SnNiSeS₂ (C2/m) | rVV10 | B0 30 GPa
Ag₂KRbSe₂ (P4mm) | PET-MAD-S 1.6 (machine-learned potential) | B0 28 GPa
Sc₄P₃N (Pm3̄m) | HISS | B0 120 GPa
W₂Si₃C₅ (P3m1) | MACE-MPA-0 (machine-learned potential) | B0 188 GPa
PbSn₂SiO₈ (Cmmm) | DFT (r2SCAN) | B0 209 GPa
Ir2Ni4In2BC (I4/mmm) | DFT (PBEsol) | B0 219 GPa
Nb₆C₂N (P312) | DFT (PBEsol) | B0 264 GPa
Ag₂AcBSe₄ (I222) | DFT (PBEsol) | B0 66 GPa
ZrAgIn (F-43m) | MACE-MPA-0 (machine-learned potential) | B0 83 GPa
GaNi₂Ca (R3̄m) | PET-OMat-S (machine-learned potential) | B0 65 GPa
In5PAs4 (I-4m2) | PET-OMAD-S (machine-learned potential) | B0 55 GPa
Ti₂ZrNb₃N₆ (P4/mmm) | PET-OMat-S (machine-learned potential) | B0 259 GPa
FeV₃Ta₂ (R3̄m) | hybrid DFT (HSE06) | B0 241 GPa
IrBiP (P21/c) | PET-OMat-S (machine-learned potential) | B0 128 GPa
Al₅In₃P₆Sb₂ (R3m) | PET-MAD-S 1.6 (machine-learned potential) | B0 67 GPa
Al₂GaAs₂Sb (P3m1) | hybrid DFT (HSE06) | B0 66 GPa
Mo₃TiSi₂ (Fmm2) | hybrid DFT (HSE06) | B0 238 GPa
TlKH₂F₄ (I422) | PET-MAD-S 1.6 (machine-learned potential) | B0 32 GPa
AuSr₂P (R3m) | BLYP | B0 32 GPa
Cu₂Ca₂PAs (P6̄m2) | hybrid DFT (HSE06) | B0 71 GPa
GaV₂ (I4/mmm) | DFT (PBEsol) | B0 173 GPa
GaAlAsBi (P3m1) | PET-OMAD-S (machine-learned potential) | B0 49 GPa
W₁₀MoNb (P1̄) | DFT (PBEsol) | B0 307 GPa
ZnTiF₆ (zinc fluorotitanate) (Fm3̄m) | PET-MAD-S 1.6 (machine-learned potential) | B0 89 GPa
InNi₆W (P4/mmm) | DFT (PBEsol) | B0 214 GPa
Pb3MgSe2Te2 (R3m) | PET-MAD-S 1.6 (machine-learned potential) | B0 43 GPa
K₂TlCsI₄ (P2/m) | DFT-LDA | B0 17 GPa
ZrAlC2 (P4/mmm) | PET-OMAD-S (machine-learned potential) | B0 195 GPa
Al₃InMg₂O₈ (R3̄m) | DFT (PBEsol) | B0 172 GPa
Hf₂CdZnMg₂O₈ (Imm2) | DFT (PBEsol) | B0 143 GPa
Ag2YBiTe4 (P2/m) | PET-OMat-S (machine-learned potential) | B0 47 GPa
Sc4Si3Ge (Cm) | PET-OMAD-S (machine-learned potential) | B0 100 GPa